Within r²SCAN, NiTlTe (C2/m) is found to have a density of 8.639 g cm⁻³, an average nearest-neighbor distance ⟨dNN⟩ of 2.575 Å, a unit-cell parameter a of 12.22 Å, a unit-cell edge length b of 3.854 Å, a unit-cell edge length c of 6.390 Å and a lattice angle β of the conventional cell of 93.39 degrees.

Within GGA-PBEsol, Zr₂Cr₂AlC₃ (P6₃/mmc) is found to have a net magnetic moment μ of 0.40 Bohr magnetons per atom.